Calculated properties

[HSE06 (relaxed in HSE06)] interstitial O in amorphous InGaZnO4 (cooled at 270 K/ps), at a site where it rests at charge 0 as a peroxide ion, with O bonded to Ga at 2.05 Å, and O bonded to Zn at 1.98 Å, In at 2.28 Å, In at 2.29 Å (remark: a learned potential made the glass; not checked against measurements, and a related check on crystals missed; one site in one model; includes a lasting rearrangement of the glass; a lower form of another sort isn't counted): charge-state transition level (0/-1) under the CBM = 0.93 eV, charge-state transition level (-1/-2) under the CBM = 1.53 eV, acceptor ionization energy (0/-1) = 1.61 eV, charge-state transition level (-1/-2) referenced to the VBM = 1.01 eV